compound & space group & system & functional & remark & result \\
\hline
amorphous indium gallium zinc oxide with an atomic ratio of In:Ga:Zn = 10:1:1 & - & O atom (bonded to 3 In at 2.05 to 2.12 Å), quenched structure 1, no defects & LAK on r2SCAN geometries & such values missed their lab check; a learned potential made the glass & ¹⁷O NMR quadrupolar coupling parameter C_Q 3.94 MHz \\
Al & Fm-3m, #225 & freestanding 0.69 nm (111) film, 3-layer slab at 300 K, current in the [1-21] direction & r2SCAN & not checked against measurements & ballistic conductance per width G/W at -0.2 eV relative to the Fermi level 10.3 G₀/nm; ballistic conductance per width G/W at -0.1 eV relative to the Fermi level 10.5 G₀/nm; ballistic conductance per width G/W at +0.1 eV relative to the Fermi level 11.5 G₀/nm; ballistic conductance per width G/W at +0.2 eV relative to the Fermi level 12.1 G₀/nm \\
clean (100) surface of TiN & - & reaction Mo(NMe2)4 → C8H23MoN4* + H* (by C-H scission, on the surface's metal atoms; Mo(NMe2)4 = tetrakis(dimethylamido)molybdenum) at a full inhibitor layer of aniline (bound by aniline → C6H6N* + ½ H2; 4.5 per nm²), 10 Pa gas pressure, 1.78 nm² cell & transition-state theory on rev-vdW-DF2//r2SCAN+rVV10 & not checked against measurements; from a constrained structure, not a true saddle; its electronic state is in doubt; the final products' energy is unknown; the inhibitors move aside, over an unknown barrier; with estimated vibrations & log10 of the net rate per site in s⁻¹ at 150 °C, ignoring competing reactions -52.7; log10 of the net rate per site in s⁻¹ at 250 °C, ignoring competing reactions -43.9; log10 of the net rate per site in s⁻¹ at 350 °C, ignoring competing reactions -38.0 \\
α-cristobalite SiO2(101) at a hydroxyl coverage of 4.9 nm⁻² (one OH per silanol Si) & - & reaction O-SiHMe2* + H → O-SiMe2* + H2 (hydrogen abstraction by a radical; following O-H* + SiH2Me2 → O-SiHMe2* + H2; the grafted Si is bonded to one O of the surface), slab area 1.63 nm² per cell & HSE06-D3(BJ)//r2SCAN+rVV10 & not checked against measurements; no saddle was found & overall activation energy (maximum energy increase from any state to any later state, including desorption) 0.05 eV \\
gaseous As(vinyl)2⁻ & - & singlet, anion of: divinylarsenic & ωB97X-D3(BJ) & - & zero-point vibrational energy 2.251 eV \\
O-site H in an o-phase Hf0.5Zr0.5O2 capacitor with W(001) top and bottom electrodes & - & mixed Hf/W site (2 Hf, 1 W), 1.9 Å from the electrode's outermost plane at interface 1, 7.5×10¹³ cm⁻² & PBEsol & one site in one model; not checked against measurements & formation energy at the metal gate Fermi level, chemical potentials from H2 and O2 molecules 4.18 eV \\
gas-phase ion-pair formation e⁻ + PMe2(OtBu) → PMe(OtBu)⁺ + CH3⁻ + e⁻ & - & - & B2GP-PLYP-D3(BJ)//ωB97X-D3(BJ) & not checked against measurements & thermodynamic energy threshold E_thr at 0 K 9.72 eV \\
P42/nmc tetragonal ZrO2, Sc on 6.25% of cation sites, compensating O vacancies on 1.56% of O sites & - & Zr30Sc2O63 SQS supercell, one configuration, matched to the polar phase's (001) plane at -2% biaxial strain, own lowest-energy orientation & PBEsol & the same calculation in r2SCAN+rVV10 missed its lab check & energy referenced to the polar Pca21 film -2.0 meV per formula unit \\
an adlayer of atomic Ni on Ni-terminated δ-Ni2Si(100) (axes b < a < c) & - & 1.05 nm² cell & rev-vdW-DF2 & not checked against measurements; the surface itself rearranges; lies above a mixture of thinner and denser layers in rev-vdW-DF2 & average formation energy per adsorbate with respect to solid Ni, 19.1 adsorbates/nm² 0.20 eV \\
(B_Al + Sc_Al) pair at the 180° (10-10) DW in wz-AlN & - & IDB* inversion domain boundary, zigzag, net defect charge 0e, x, y, z = (0.333, 0.667, 0) and (-0.667, -0.333, 0) in the nonpolar parent phase, one defect in every 93 Å² of boundary & PBEsol on r2SCAN+rVV10 geometries & not checked against measurements & trapping energy of the defect at the domain wall, positive if attractive 0.185 eV; absolute value of the defect energy difference between the two domains 0.000 eV \\
reaction SiCH3* + H* → CH4* + Si* on Si-terminated C49-TiSi2(021) (axes a < c < b) & - & - & harmonic transition-state theory on rev-vdW-DF2 & this method missed its lab check on barriers & 200 °C forward rate constant per site at unit coverages, log10(k/s⁻¹) -8.2; 300 °C forward rate constant per site at unit coverages, log10(k/s⁻¹) -4.4; 400 °C forward rate constant per site at unit coverages, log10(k/s⁻¹) -1.7; log10 of the reverse rate coefficient in s⁻¹ per surface site at 300 °C, for unit coverages of the reacting species -1.7 \\
NiSi & Pnma & free-standing 1.07 nm diameter [001] nanowire, 42 atoms per repeat, as Ni21Si21, 300 K, current along the wire & PBEsol on rescaled r2SCAN geometries & not checked against measurements; partly reconstructed from the ideal cut & ballistic conductance for a Fermi level shift of -0.2 eV 2.37 G₀; ballistic conductance for a Fermi level shift of -0.1 eV 2.93 G₀; ballistic conductance for a Fermi level shift of +0.1 eV 2.45 G₀; ballistic conductance for a Fermi level shift of +0.2 eV 2.28 G₀ \\
low-density amorphous structure of InGaZnO4 at 5.53 grams per cubic centimetre & - & O atom (bonded to 1 In and 3 Zn; 3.09 Å from the defect) at an O vacancy holding two H (charge 0; as two H on metals; the missing O was bonded to 1 Ga and 2 Zn; nearest metals Zn at 1.7 Å, Ga at 2.2 Å, Zn at 2.6 Å, Zn at 3.3 Å and Ga at 3.7 Å) & r2SCAN & not checked against measurements; a learned potential made the glass; includes a lasting rearrangement of the glass; with the core hole its sign may differ & initial-state O 1s binding energy relative to the average for oxygen in the defect-free film 0.20 eV; change in the atom's initial-state O 1s binding energy on introducing the defect 0.08 eV \\
Mo3Al & Pm-3n, #223 & V_Mo–O complex, O with 1 Al and 3 Mo neighbors, including Mo vacancy formation, chemical potentials from gaseous O2 for O and the pure element for Mo & RPBE on rescaled r2SCAN geometries & not checked against measurements & solution energy without ZPE correction 1.37 eV; ZPE-corrected solution energy (ZPE from r2SCAN) 1.39 eV \\
clean Ru(0001) & - & reaction Ru(EtCp)(NC4H4) → C11H12NRu* + H* (by C-H scission; Ru(EtCp)(NC4H4) = (ethylcyclopentadienyl)(pyrrolyl)ruthenium), 10 Pa gas pressure, 1.01 nm² cell & transition-state theory on r2SCAN+rVV10 & this method missed its lab check on sticking probabilities; crowded by its periodic images; with estimated vibrations & log10(k_rev/s⁻¹) at 250 °C 6.9; log10 γ (γ = reaction probability per collision) at 250 °C 0.0 \\
vacant In site near the boundary between non-crystalline Al2O3 and non-crystalline In3GaZn2O8 & - & 2.3 Å into the a-In3GaZn2O8 from interface 1 & TASK & one site in one model; the glass itself may hold the carrier; the defect moves or rebonds away from this site; includes a wider rearrangement of the stack; the same calculation in HSE06 missed its lab check & +2/+1 trap level above the valence band edge of amorphous In3GaZn2O8 0.21 eV \\